PBEsol gives F at the O position in anatase-type zirconium(IV) oxide (x_F = 12.5%) a calculated widest gap near the Fermi level of 3.923 eV and a calculated gap between filled and empty levels of 0.000 eV. In experiments on ZrO2 (phase not stated), the band gap is 5.8 eV (gate oxide).

vdW-DF-C09 predicts that N substituting for S (6-fold site) in CsFeS2 (Imm2) (1 in 16) has a calculated gap between filled and empty levels of 0.031 eV.

PBEsol predicts that orthorhombic ordered Ge0.3Si0.7 (Imm2, No. 44) has a bulk modulus of 87 GPa.

optB88-vdW predicts that Sb at the Se position (next to 3 Mo) in trigonal ordered W0.5Mo0.5SeTe (P3m1, No. 156) (1 out of 8) (remark: doubtful: it includes the strain energy of another functional's geometry) has a substitution energy of 1.86 eV.